First-principles data

At the PET-OMat-S (machine-learned potential) level, Cl$_{4}$CsH$_{2}$Rb (#97) shows an elastic stiffness coefficient c$_{44}$ of 4.58 GPa, a ν$_{H}$ of 0.295, a polycrystalline longitudinal sound velocity of 2.659 km/s, a polycrystalline shear wave velocity of 1.433 km/s and a θ$_{D}$^el of 153.3 K. At the PBEsol level, Cu$_{2}$KNaSe$_{2}$ (#164) shows an elastic stiffness coefficient c$_{44}$ of 16.18 GPa, a ν$_{H}$ of 0.258, a polycrystalline longitudinal sound velocity of 4.095 km/s, a polycrystalline shear wave velocity of 2.337 km/s and a θ$_{D}$^el of 277.5 K. According to SevenNet-l3i5 (machine-learned potential), NiPdZr$_{4}$ (#123) has an elastic stiffness coefficient c$_{44}$ of 30.33 GPa, a ν$_{H}$ of 0.401, a polycrystalline longitudinal sound velocity of 4.646 km/s, a polycrystalline shear wave velocity of 1.885 km/s and a θ$_{D}$^el of 236.3 K. According to Stillinger-Weber (force field), Cd4HgTe5 (R3m) has an elastic stiffness coefficient c$_{44}$ of 16.98 GPa, a ν$_{H}$ of 0.308, a polycrystalline longitudinal sound velocity of 3.272 km/s, a polycrystalline shear wave velocity of 1.724 km/s and a θ$_{D}$^el of 177.2 K. At the Stillinger-Weber (force field) level, Zn5SeTe4 (I-4m2) shows an elastic stiffness coefficient c$_{44}$ of 27.58 GPa, a ν$_{H}$ of 0.324, a polycrystalline longitudinal sound velocity of 4.034 km/s, a polycrystalline shear wave velocity of 2.059 km/s and a θ$_{D}$^el of 228.3 K. According to PET-OMat-S+D3(BJ) (machine-learned potential), BeHgSn2As4 (I-4) has an elastic stiffness coefficient c$_{44}$ of 37.14 GPa, a ν$_{H}$ of 0.301, a polycrystalline longitudinal sound velocity of 3.965 km/s, a polycrystalline shear wave velocity of 2.115 km/s and a θ$_{D}$^el of 240.6 K. According to PET-OMat-S (machine-learned potential), CuGe$_{2}$Mg$_{4}$Pt (#187) has an elastic stiffness coefficient c$_{44}$ of 33.92 GPa, a ν$_{H}$ of 0.298, a polycrystalline longitudinal sound velocity of 4.499 km/s, a polycrystalline shear wave velocity of 2.413 km/s and a θ$_{D}$^el of 306.5 K. At the PET-MAD-S 1.6+D3(BJ) (machine-learned potential) level, Cs$_{2}$HgP$_{2}$Rb$_{2}$ (#166) shows an elastic stiffness coefficient c$_{44}$ of 6.24 GPa, a ν$_{H}$ of 0.282, a polycrystalline longitudinal sound velocity of 2.517 km/s, a polycrystalline shear wave velocity of 1.386 km/s and a θ$_{D}$^el of 133.1 K. According to HSE06, RbCsHg2As2 (P-3m1) has an elastic stiffness coefficient c$_{44}$ of 10.96 GPa, a ν$_{H}$ of 0.249, a polycrystalline longitudinal sound velocity of 2.797 km/s, a polycrystalline shear wave velocity of 1.617 km/s and a θ$_{D}$^el of 164.6 K. At the MACE-MPA-0 (machine-learned potential) level, LiZn$_{9}$ (#123) (remark: doubtful: the cell is unstable against strain in DFT) shows an elastic stiffness coefficient c$_{44}$ of 3.33 GPa and a ν$_{H}$ of 0.427. According to MACE-MPA-0 (machine-learned potential), Sc$_{2}$Te (#186) has an elastic stiffness coefficient c$_{44}$ of 28.17 GPa, a ν$_{H}$ of 0.270, a polycrystalline longitudinal sound velocity of 4.128 km/s, a polycrystalline shear wave velocity of 2.318 km/s and a θ$_{D}$^el of 258.4 K. According to PET-MAD-S 1.6+D3(BJ) (machine-learned potential), AsGa$_{7}$P$_{3}$Sb$_{3}$ (#160) has an elastic stiffness coefficient c$_{44}$ of 35.07 GPa, a ν$_{H}$ of 0.249, a hardness (Vickers, empirical estimate) of 5.835 GPa, a polycrystalline longitudinal sound velocity of 4.765 km/s, a polycrystalline shear wave velocity of 2.754 km/s and a θ$_{D}$^el of 316.5 K. According to PET-MAD-S 1.6 (machine-learned potential), SnGe3Te8 (P-4) (remark: doubtful: it relaxed to a cell whose proportions differ from the given one's by over 8%) has an elastic stiffness coefficient c$_{44}$ of 17.75 GPa, a ν$_{H}$ of 0.229, a polycrystalline longitudinal sound velocity of 2.349 km/s, a polycrystalline shear wave velocity of 1.393 km/s and a θ$_{D}$^el of 138.9 K. According to HSE06, Ge$_{2}$Ir (#225) has an elastic stiffness coefficient c$_{44}$ of 22.79 GPa, a ν$_{H}$ of 0.436, a polycrystalline longitudinal sound velocity of 4.180 km/s, a polycrystalline shear wave velocity of 1.407 km/s and a θ$_{D}$^el of 184.8 K. At the SevenNet-l3i5 (machine-learned potential) level, HfV2C2 (R-3m) shows an elastic stiffness coefficient c$_{44}$ of 87.51 GPa, a ν$_{H}$ of 0.254, a polycrystalline longitudinal sound velocity of 5.974 km/s, a polycrystalline shear wave velocity of 3.432 km/s and a θ$_{D}$^el of 498.9 K. According to MACE-MPA-0 (machine-learned potential), Sc3ZnAl2 (P4/mmm) has an elastic stiffness coefficient c$_{44}$ of 78.18 GPa, a ν$_{H}$ of 0.240, a polycrystalline longitudinal sound velocity of 6.109 km/s, a polycrystalline shear wave velocity of 3.571 km/s and a θ$_{D}$^el of 440.1 K. According to PET-OMat-S (machine-learned potential), HfN$_{6}$Nb$_{3}$Ta$_{2}$ (#187) has an elastic stiffness coefficient c$_{44}$ of 161.2 GPa, a ν$_{H}$ of 0.279, a polycrystalline longitudinal sound velocity of 6.935 km/s, a polycrystalline shear wave velocity of 3.841 km/s and a θ$_{D}$^el of 573.4 K. According to PET-OMAD-S (machine-learned potential), C$_{7}$Si$_{6}$Ti (#160) has an elastic stiffness coefficient c$_{44}$ of 73.73 GPa and a ν$_{H}$ of 0.249. At the PBEsol level, CaIr$_{2}$Zr (#123) shows an elastic stiffness coefficient c$_{44}$ of 61.38 GPa, a ħω_p (directional average) of 5.189 eV, a basal-plane Drude plasma energy ħω_p of 4.888 eV, an unscreened plasma frequency along c of 5.744 eV, a mean ρ$_{0}$ × λ over crystal directions of 14.49 10⁻¹⁶ Ω m² and a ρ$_{0λ}$ within the basal plane of 16.92 10⁻¹⁶ Ω m². At the HSE06 level, Rh$_{3}$Si (#123) (remark: doubtful) shows an elastic stiffness coefficient c$_{44}$ of 119.5 GPa, a ν$_{H}$ of 0.296, a polycrystalline longitudinal sound velocity of 6.049 km/s, a polycrystalline shear wave velocity of 3.255 km/s and a θ$_{D}$^el of 456.4 K. At the PET-OMat-S (machine-learned potential) level, Al$_{3}$CuPt$_{2}$ (#164) shows an elastic stiffness coefficient c$_{44}$ of 32.09 GPa, a ν$_{H}$ of 0.392, a polycrystalline longitudinal sound velocity of 4.365 km/s, a polycrystalline shear wave velocity of 1.841 km/s and a θ$_{D}$^el of 255.2 K. At the PET-OMat-S (machine-learned potential) level, Ti5Cr (P4/mmm) shows an elastic stiffness coefficient c$_{44}$ of 7.58 GPa, a ν$_{H}$ of 0.438, a polycrystalline longitudinal sound velocity of 4.946 km/s, a polycrystalline shear wave velocity of 1.642 km/s and a θ$_{D}$^el of 219.4 K. According to PET-OMat-S (machine-learned potential), AlInO$_{8}$W$_{2}$ (#164) has an elastic stiffness coefficient c$_{44}$ of 19.62 GPa, a ν$_{H}$ of 0.231, a polycrystalline longitudinal sound velocity of 3.703 km/s, a polycrystalline shear wave velocity of 2.191 km/s and a θ$_{D}$^el of 279.2 K. At the MACE-MPA-0 (machine-learned potential) level, C$_{5}$Si$_{3}$Zr$_{2}$ (#119) shows an elastic stiffness coefficient c$_{44}$ of 20.82 GPa and a ν$_{H}$ of 0.396.